Calculated properties

| formula | symmetry | method | remark | magnetic moment per atom [μB per atom] |
|---|---|---|---|---|
| K35F39 | P2/m | r²SCAN+rVV10 | - | 0.00 |
| double perovskite NbErBa2O6 | - | r2SCAN | 4f moments left out | 0.00 |
| orthorhombic TaLaO4 | - | r2SCAN | - | 0.00 |
| Ga16O23 | R-3m | r2SCAN | - | 0.00 |
| Sn4Rh6Na | P-6m2, No. 187 | r2SCAN | - | 0.00 |
| rhombohedral Mo4GaSe8 | - | PBE | - | 0.08 |
| Ti3Co4GeSi2 | P3m1 | r2SCAN | - | 0.00 |
| CuSbSCl2 | Cmc21 | HSE06+D3 | - | 0.00 |
| NbI3Br | Cmc21, No. 36 | r²SCAN+D4 | - | 0.00 |
| m-Ni4B3 | - | PBE | - | 0.00 |
| Mn3Pd5 | Cmmm | PBE | - | 0.51 |
| Al4LaSr | F-43m, No. 216 | r2SCAN | - | 0.00 |
| HfCrGe | Pnma | PBE | - | 0.00 |
| CuSnF7 | I4mm | r2SCAN | - | 0.00 |
| K2CuFe(CN)6 | P-1 | r2SCAN | the magnetic order is undecided | 0.06 |
| GaCsS2 | C2, No. 5 | r2SCAN | - | 0.00 |
| Li7Si2B | R-3m, No. 166 | PBE | - | 0.00 |
| PdK2I2Br4 | Cm, No. 8 | r2SCAN | - | 0.00 |
| Li2TiSiO5 | P-1 | r²SCAN+U | - | 0.00 |
| Co4MgCu3O12 | Im-3, No. 204 | r2SCAN | - | 0.05 |
| AlNiF6 | R-3, No. 148 | r²SCAN+U | - | 0.00 |
| Fe3Pb4O8 | Amm2, No. 38 | r²SCAN+U | - | 0.07 |
| Ga2Co6Se7S2 | P31m, No. 157 | r2SCAN | - | 0.00 |
| PdK2Br3F3 | R3m, No. 160 | r²SCAN+rVV10 | - | 0.00 |